Formula; Space group; Theory; Result
ZrFeAl; Amm2; r²SCAN; "resistivity times mean free path along worst axis 26.2 ×10⁻¹⁶ Ω m²; spin polarisation of current 3 %"
Au8Zn2Sn; C2/m; r²SCAN; resistivity times mean free path along worst axis 13.3 ×10⁻¹⁶ Ω m²
Sc2Ru3Ga5; C2/c; r²SCAN; resistivity times mean free path along worst axis 31.8 ×10⁻¹⁶ Ω m²
TaWMo2; Imm2; r²SCAN; resistivity times mean free path along worst axis 11.3 ×10⁻¹⁶ Ω m²
Ag3SnTe3; R-3; r2SCAN+rVV10; resistivity times mean free path along worst axis 84.6 ×10⁻¹⁶ Ω m²
CaMn2Si2C; P4/mmm; r²SCAN; resistivity times mean free path along worst axis 56.0 ×10⁻¹⁶ Ω m²
BaSrZnGa; R3m; r2SCAN+rVV10; "resistivity times mean free path along worst axis 69.7 ×10⁻¹⁶ Ω m²; spin polarisation of current -23 %"
CaMgPtGa; Amm2; r²SCAN; resistivity times mean free path along worst axis 29.4 ×10⁻¹⁶ Ω m²
YAl2; P6_3/mmc; r²SCAN; resistivity times mean free path along worst axis 40.8 ×10⁻¹⁶ Ω m²
Ti3MnAl2; Cmmm; r²SCAN; "resistivity times mean free path along worst axis 40.1 ×10⁻¹⁶ Ω m²; spin polarisation of current 30 %"
Y3Ni8Ag; R3m; r²SCAN; "resistivity times mean free path along worst axis 20.0 ×10⁻¹⁶ Ω m²; spin polarisation of current -9 %"
Fe2Pd8Ge; C2/m; r²SCAN; "resistivity times mean free path along worst axis 18.0 ×10⁻¹⁶ Ω m²; spin polarisation of current 52 %"
Ni2Pd6Zn; Fmmm; r²SCAN; "resistivity times mean free path along worst axis 12.3 ×10⁻¹⁶ Ω m²; spin polarisation of current 45 %"
La8CSe4S3; R-3m; r2SCAN+rVV10; resistivity times mean free path along worst axis 31.9 ×10⁻¹⁶ Ω m²
BaMgCuSn2; I-4m2; r²SCAN; resistivity times mean free path along worst axis 31.7 ×10⁻¹⁶ Ω m²
Mg3Rh2Ga3; Cmcm; r²SCAN; resistivity times mean free path along worst axis 17.4 ×10⁻¹⁶ Ω m²
Mn2FeIr; I-4m2; r²SCAN; "resistivity times mean free path along worst axis 18.8 ×10⁻¹⁶ Ω m²; spin polarisation of current 43 %"
Rh2AlSi; Cmcm; r²SCAN; resistivity times mean free path along worst axis 25.3 ×10⁻¹⁶ Ω m²
Nb4GaGe; P4/mcc; r²SCAN; resistivity times mean free path along worst axis 22.4 ×10⁻¹⁶ Ω m²
Ta4NbGe3; I4/mcm; r²SCAN; resistivity times mean free path along worst axis 30.3 ×10⁻¹⁶ Ω m²
Ni2Pd3Pt; C2/m; r²SCAN; "resistivity times mean free path along worst axis 13.1 ×10⁻¹⁶ Ω m²; spin polarisation of current 39 %"
ZrPt4Zn3; Pmma; r²SCAN; resistivity times mean free path along worst axis 24.8 ×10⁻¹⁶ Ω m²
NdIr3B2; P6/mmm; r²SCAN; resistivity times mean free path along worst axis 23.5 ×10⁻¹⁶ Ω m²
NbPd6Zn; P4/mmm; r²SCAN; resistivity times mean free path along worst axis 29.7 ×10⁻¹⁶ Ω m²
TaRh2Ir8; C2/m; r²SCAN; resistivity times mean free path along worst axis 9.74 ×10⁻¹⁶ Ω m²
YNiBi2; P4/nmm; r²SCAN; resistivity times mean free path along worst axis 35.7 ×10⁻¹⁶ Ω m²
MnNi4Ga; C2/m; r²SCAN; resistivity times mean free path along worst axis 24.3 ×10⁻¹⁶ Ω m²
Hf2Ni9Zn; P4/mmm; r²SCAN; "resistivity times mean free path along worst axis 37.4 ×10⁻¹⁶ Ω m²; spin polarisation of current -5 %"
SrCoGe2; Cmcm; r²SCAN; resistivity times mean free path along worst axis 43.4 ×10⁻¹⁶ Ω m²
Y5CoZn4; P4/mmm; r²SCAN; resistivity times mean free path along worst axis 34.9 ×10⁻¹⁶ Ω m²
ScAu5; C2/m; r²SCAN; resistivity times mean free path along worst axis 15.4 ×10⁻¹⁶ Ω m²
La2Cu4AuSi3; P-4m2; r²SCAN; resistivity times mean free path along worst axis 25.9 ×10⁻¹⁶ Ω m²